Simulation summary

diamond-cubic Ge (Fd-3m)
functional: RPBE
lattice constant a: 5.816 Å
experiment: a = 5.657 Å (diamond, 300 K)